DFT results

[TASK on r2SCAN geometries] β-phase Ga₂O₃ (C2/m) at a doping level of 3.2×10²¹ cm⁻³ (Zr substituting for 8.33% of the Ga atoms), ordered array of neutral impurities, 6 nearest-neighbor O, pure host's r2SCAN lattice, spin-orbit coupling neglected (remark: not checked against measurements; dopant states pin the Fermi level, so the carrier count is an estimate): mean energy of the lowest Zr d level in the conduction band (above the valence band edge) = 5.95 eV, bottom of the lowest Zr d level in the conduction band (above the valence band edge) = 5.80 eV, top of the lowest Zr d level in the conduction band (above the valence band edge) = 6.04 eV, filling of the lowest Zr d level in the conduction band = 9 %, share on Zr of the lowest Zr d level in the conduction band = 69 %